ωB97M-V//ωB97X-D3(BJ) predicts that the protolytic ligand substitution of AlF₃(g) with (CH₃)₂NNH₂(g) that produces Al(CH₃N(CH₃)NH)F₂(g) and releases HF(g) has a heat of reaction ΔH at 298 K of 54.2 kJ mol⁻¹, a reaction Gibbs free energy (T = 100 °C, p = 1 bar) of 61.8 kJ mol⁻¹, a reaction Gibbs free energy (T = 200 °C, p = 1 bar) of 63.7 kJ mol⁻¹, a reaction Gibbs free energy (T = 300 °C, p = 1 bar) of 65.4 kJ mol⁻¹ and a reaction Gibbs free energy (T = 400 °C, p = 1 bar) of 66.9 kJ mol⁻¹.